Simulation summary

At the DFT-r2SCAN level, an O atom (bonded to 2 In and 1 Zn; 2.62 Å from the defect) at an O vacancy holding two H (charge +2; as one H on metal and a hydroxyl; the missing O was bonded to 2 Ga and 1 Zn; nearest metals Ga at 1.8 Å, Zn at 1.9 Å, Ga at 2.0 Å, Ga at 3.2 Å and Ga at 3.4 Å) in amorphous InGaZnO_x (In/Ga/Zn molar ratio 1/1/4) (remark: such values missed their lab check; a learned potential made the glass) shows a C_Q (e²qQ/h) of ¹⁷O of 4.46 MHz and an asymmetry parameter of the nuclear quadrupole interaction of 0.69. At the LAK on r2SCAN geometries level, an O atom (bonded to 2 Ga and 1 Zn; 3.35 Å from the defect) at an O vacancy holding two H (charge +2; as one H on metal and a hydroxyl; the missing O was bonded to 1 Ga and 3 Zn; nearest metals Ga at 1.7 Å, Zn at 2.1 Å, Zn at 2.2 Å, Zn at 2.7 Å and Ga at 3.0 Å) in amorphous InGaZnO_x (In/Ga/Zn molar ratio 1/3/2) (remark: such values missed their lab check; a learned potential made the glass; includes a lasting rearrangement of the glass) shows a C_Q (e²qQ/h) of ¹⁷O of 4.92 MHz. At the LAK on r2SCAN geometries level, an O atom (bonded to 4 In at 2.10 to 2.42 Å) in amorphous oxide of In and Zn in the atomic ratio 5:1 (melt-quench model no. 1, without defects) (remark: such values missed their lab check; a learned potential made the glass) shows a C_Q (e²qQ/h) of ¹⁷O of 2.79 MHz. At the LAK on r2SCAN geometries level, an O atom (bonded to 1 In and 2 Ga; 3.80 Å from the defect) at an O vacancy holding one H (charge -1; as H on metal; the missing O was bonded to 3 In and 1 Ga; nearest metals In at 2.0 Å, Ga at 2.1 Å, In at 2.2 Å, In at 2.4 Å and Ga at 3.2 Å) in amorphous oxide of In and Ga in the atomic ratio 1:1 (remark: such values missed their lab check; a learned potential made the glass; it may ionize in a larger cell; metals trap two of the electrons, and in HSE06 such forms are almost never as stable as charge +1) shows a C_Q (e²qQ/h) of ¹⁷O of 4.72 MHz. At the HSE06 on r2SCAN geometries level, an O atom (bonded to 2 Ga and 1 Zn at 1.84 to 2.05 Å) in amorphous InGaZnO4 (cooled at 3 K/ps) (defect-free, quenched sample 4) (remark: such values missed their lab check; a learned potential made the glass) shows a C_Q (e²qQ/h) of ¹⁷O of 5.23 MHz. At the LAK on r2SCAN geometries level, an O atom (bonded to 2 In, 1 Ga and 1 Zn; 2.87 Å from the defect) at an O vacancy holding one H (charge +1; as H on metal; the missing O was bonded to 3 In; nearest metals In at 2.0 Å, In at 2.0 Å, In at 2.2 Å, Ga at 3.5 Å and Zn at 3.7 Å) in amorphous In-Ga-Zn oxide (In:Ga:Zn = 3:1:2) (remark: such values missed their lab check; a learned potential made the glass) shows a C_Q (e²qQ/h) of ¹⁷O of 2.67 MHz. According to HSE06 on r2SCAN geometries, an O atom (of a hydroxyl; neighbours Ga at 1.89 Å (which has 4 O), Ga at 2.05 Å (5 O); H at 1.008 Å; 1.01 Å from the defect) at interstitial H (charge -1; as a hydroxyl; nearest metals Ga at 2.3 Å, Ga at 2.5 Å, Ga at 2.6 Å, Zn at 3.1 Å and Zn at 3.1 Å) in amorphous oxide of Ga and Zn in the atomic ratio 1:2 (remark: such values missed their lab check; a learned potential made the glass; metals trap two of the electrons, and in HSE06 such forms are almost never as stable as charge +1) has a C_Q (e²qQ/h) of ¹⁷O of 5.70 MHz and an asymmetry parameter of the nuclear quadrupole interaction of 0.27. According to HSE06 on r2SCAN geometries, an O atom (bonded to 3 In and 1 Zn; 3.34 Å from the defect) at interstitial H (charge -1; as H on metal; nearest metals In at 1.8 Å, In at 2.1 Å, In at 2.9 Å, In at 2.9 Å and In at 3.2 Å) in amorphous InGaZnO_x (In/Ga/Zn molar ratio 10/1/1) (remark: such values missed their lab check; a learned potential made the glass; usually not the lowest form at this charge) has a C_Q (e²qQ/h) of ¹⁷O of 3.60 MHz. At the HSE06 on r2SCAN geometries level, an O atom (bonded to 2 In and 1 Ga; 2.97 Å from the defect) at interstitial H (charge -1; as H on metal; nearest metals In at 1.8 Å, In at 2.0 Å, Ga at 2.8 Å, In at 3.0 Å and Ga at 3.7 Å) in amorphous oxide of In and Ga in the atomic ratio 3:1 (remark: such values missed their lab check; a learned potential made the glass; usually not the lowest form at this charge) shows a C_Q (e²qQ/h) of ¹⁷O of 5.96 MHz. At the DFT-r2SCAN level, an O atom (bonded to 1 In, 2 Ga and 1 Zn; 2.40 Å from the defect) at an O vacancy holding two H (charge +2; as one H on metal and a hydroxyl; the missing O was bonded to 1 Ga and 3 Zn; nearest metals Zn at 1.8 Å, Zn at 1.9 Å, Zn at 2.1 Å, Ga at 2.4 Å and In at 3.4 Å) in amorphous In-Ga-Zn oxide (In:Ga:Zn = 1:2:1) (remark: such values missed their lab check; a learned potential made the glass) shows a C_Q (e²qQ/h) of ¹⁷O of -3.13 MHz and an asymmetry parameter of the nuclear quadrupole interaction of 0.61. According to LAK on r2SCAN geometries, an O atom (bonded to 3 In; 3.97 Å from the defect) at interstitial H (charge -1; as H on metal; nearest metals In at 1.9 Å, In at 1.9 Å, In at 2.6 Å, In at 2.6 Å and In at 3.8 Å) in amorphous In2O3 (remark: such values missed their lab check; a learned potential made the glass; usually not the lowest form at this charge) has a C_Q (e²qQ/h) of ¹⁷O of 4.74 MHz. According to DFT-r2SCAN, an O atom (bonded to 3 In and 1 Zn; 2.52 Å from the defect) at an O vacancy holding one H (charge +1; as H on metal; the missing O was bonded to 1 In and 2 Zn; nearest metals Zn at 2.0 Å, Zn at 2.2 Å, In at 2.5 Å, Zn at 3.0 Å and In at 3.1 Å) in amorphous InGaZnO_x (In/Ga/Zn molar ratio 2/1/3) (remark: such values missed their lab check; a learned potential made the glass; the sign means little, as η is near 1) has a C_Q (e²qQ/h) of ¹⁷O of -1.79 MHz and an asymmetry parameter of the nuclear quadrupole interaction of 0.93. At the DFT-r2SCAN level, an O atom (bonded to 1 In and 3 Zn at 1.97 to 2.46 Å) in amorphous oxide of In and Zn in the atomic ratio 1:3 (melt-quench model no. 1, without defects) (remark: such values missed their lab check; a learned potential made the glass) shows a C_Q (e²qQ/h) of ¹⁷O of 4.44 MHz and an asymmetry parameter of the nuclear quadrupole interaction of 0.48. According to LAK on r2SCAN geometries, an O atom (bonded to 2 In and 2 Zn; 3.21 Å from the defect) at interstitial H (charge -1; as H on metal; nearest metals Zn at 1.7 Å, In at 2.0 Å, Ga at 2.7 Å, In at 3.2 Å and In at 3.3 Å) in amorphous In-Ga-Zn oxide (In:Ga:Zn = 2:1:1) (remark: such values missed their lab check; a learned potential made the glass; usually not the lowest form at this charge) has a C_Q (e²qQ/h) of ¹⁷O of -1.73 MHz. At the DFT-r2SCAN level, an O atom (bonded to 3 In at 2.05 to 2.14 Å) in amorphous oxide of In and Ga in the atomic ratio 2:1 (melt-quench model no. 2, without defects) (remark: such values missed their lab check; a learned potential made the glass) shows a C_Q (e²qQ/h) of ¹⁷O of 2.32 MHz and an asymmetry parameter of the nuclear quadrupole interaction of 0.70. At the HSE06 on r2SCAN geometries level, an O atom (bonded to 3 Zn; 2.86 Å from the defect) at an O vacancy holding one H (charge +1; as H on metal; the missing O was bonded to 4 Zn; nearest metals Zn at 1.7 Å, Zn at 2.1 Å, Zn at 2.8 Å, Zn at 3.2 Å and Zn at 3.6 Å) in amorphous oxide of Ga and Zn in the atomic ratio 1:5 (remark: such values missed their lab check; a learned potential made the glass; includes a lasting rearrangement of the glass) shows a C_Q (e²qQ/h) of ¹⁷O of 4.99 MHz. According to LAK on r2SCAN geometries, an O atom (bonded to 2 In and 1 Ga; 2.92 Å from the defect) at interstitial H (charge +1; as a hydroxyl; nearest metals Ga at 2.3 Å, In at 2.5 Å, Ga at 2.7 Å, Ga at 2.8 Å and In at 3.1 Å) in amorphous oxide of In and Ga in the atomic ratio 1:2 (remark: such values missed their lab check; a learned potential made the glass) has a C_Q (e²qQ/h) of ¹⁷O of 4.84 MHz. According to HSE06 on r2SCAN geometries, an O atom (bonded to 3 Ga at 1.85 to 2.15 Å) in amorphous Ga2O3 (defect-free, quenched sample 2) (remark: such values missed their lab check; a learned potential made the glass) has a C_Q (e²qQ/h) of ¹⁷O of 6.59 MHz. At the HSE06 on r2SCAN geometries level, an O atom (bonded to 3 In; 3.45 Å from the defect) at an O vacancy (charge 0; the missing O was bonded to 4 In; nearest metals In at 1.9 Å, In at 2.0 Å, In at 2.6 Å, In at 2.6 Å and In at 3.6 Å) in amorphous InGaZnO_x (In/Ga/Zn molar ratio 3/1/1) (remark: such values missed their lab check; a learned potential made the glass) shows a C_Q (e²qQ/h) of ¹⁷O of 4.88 MHz. At the DFT-r2SCAN level, an O atom (neighbours Ga at 1.87 Å (which has 4 O), Ga at 1.90 Å (4 O), Zn at 2.10 Å (4 O), In at 2.38 Å (5 O); 2.35 Å from the defect) at interstitial H (charge -1; as H on metal; nearest metals In at 1.9 Å, In at 1.9 Å, Ga at 2.8 Å, Ga at 2.9 Å and In at 3.2 Å) in amorphous InGaZnO_x (In/Ga/Zn molar ratio 4/2/3) (remark: such values missed their lab check; a learned potential made the glass; usually not the lowest form at this charge) shows a C_Q (e²qQ/h) of ¹⁷O of -4.13 MHz and an asymmetry parameter of the nuclear quadrupole interaction of 0.69. At the LAK on r2SCAN geometries level, an O atom (bonded to 1 In, 1 Ga and 1 Zn at 1.82 to 2.08 Å) in amorphous InGaZnO_x (In/Ga/Zn molar ratio 1/3/6) (melt-quench model no. 2, without defects) (remark: such values missed their lab check; a learned potential made the glass) shows a C_Q (e²qQ/h) of ¹⁷O of 4.95 MHz. At the LAK on r2SCAN geometries level, an O atom (bonded to 2 In and 2 Ga at 1.88 to 2.43 Å) in amorphous InGaZnO_x (In/Ga/Zn molar ratio 2/2/1) (melt-quench model no. 3, without defects) (remark: such values missed their lab check; a learned potential made the glass) shows a C_Q (e²qQ/h) of ¹⁷O of 1.25 MHz. At the r2SCAN with semicore states level, an O atom (bonded to 2 In, 1 Ga and 1 Zn at 1.93 to 2.25 Å) in amorphous InGaZnO_x (In/Ga/Zn molar ratio 2/1/2) (melt-quench model no. 1, without defects) (remark: such values missed their lab check; a learned potential made the glass) shows a C_Q (e²qQ/h) of ¹⁷O of -1.35 MHz. At the LAK on r2SCAN geometries level, an O atom (bonded to 3 Ga; 2.73 Å from the defect) at interstitial H (charge -1; as H on metal; nearest metals Ga at 1.6 Å, Zn at 2.5 Å, Ga at 2.7 Å, In at 2.9 Å and In at 3.3 Å) in amorphous In-Ga-Zn oxide (In:Ga:Zn = 1:4:1) (remark: such values missed their lab check; a learned potential made the glass; usually not the lowest form at this charge) shows a C_Q (e²qQ/h) of ¹⁷O of 4.04 MHz.